Calculated properties

r2SCAN+rVV10//rev-vdW-DF2 predicts that the sublimation 2 Al(C7H18N2)H3(s) → Al2C14H42N4(g) (C7H18N2 has SMILES CN(C)CCCN(C)C) (chain structure, space group Pbca, 8 formula units per primitive cell) (remark: the same calculation in rev-vdW-DF2 missed its lab check on differences between like compounds) has a static sublimation energy (no vibrations) of 176.5 kJ/mol and a sublimation enthalpy at 298 K (estimated as the static energy minus 2RT) of 171.6 kJ/mol.
one-shot HSE06 on r2SCAN+rVV10 orbitals and geometries predicts that a free-standing (111) film of 5 cation layers cut from polar orthorhombic (Pca21) ZrO2 (polar axis c, with 3 H2O taken up on each face and 1 × (H⁺ taken off on the positive face and H⁺ added on the negative face) per 46 Å² cell) (remark: not checked against measurements) has a surface energy (mean of both faces, relative to the crystal and free H2O at 0 K) of 0.07 J/m², an energy relative to the bulk monoclinic (P21/c) phase and free H2O at 0 K of 83.4 meV per cation, an energy of the crystal that it was cut from relative to the bulk monoclinic (P21/c) phase of 62.4 meV per cation and an energy change from the bare film (per cell, taking up H2O, negative if favorable) of -6.694 eV.